Simulation summary

## BaSrSF2 (P3m1, no. 156)
HSE06 with spin-orbit coupling results
Rashba character of the spin texture around the conduction band minimum in HSE06: 0.00 %
valley splitting Δv of the valence band edge at the HSE06 level: 0.000 meV
HSE06+SOC band gap indirectness (E_dir − Eg): 0.10 eV

## Cs2LiSbCl6 (Fm-3m, no. 225)
HSE06 with spin-orbit coupling results
Rashba character of the spin texture around the conduction band minimum in HSE06: 0.00 %
valley splitting Δv of the valence band edge at the HSE06 level: 0.000 meV
HSE06+SOC band gap indirectness (E_dir − Eg): 0.54 eV